| compound | system | theory | remark | calculated bandgap shift caused solely by the dopants' lattice strain [eV] |
|---|---|---|---|---|
| GaSb (F-43m) with Zn on 1.56% of the Ga sites (2.7×10²⁰ cm⁻³) | periodic array of neutral dopants, at the undoped r2SCAN+rVV10 lattice | DFT (r2SCAN) | not checked against measurements | 0.007 |